formula & system & functional & remark & ⁷⁵As nuclear quadrupole coupling constant [MHz] & spin density integrated over the atom's Voronoi cell [electrons] \\
\hline
GaAs & pair made of a Si-for-As substitution and a missing As atom, charge -1, spin 1/2, about C1 symmetry, nucleus: As with 4 Ga at 2.44 to 2.48 Å, 2.48 Å from the atom with the most spin & r2SCAN on HSE06 geometries & this charge is never the stable one & 28.8 & 0.060 \\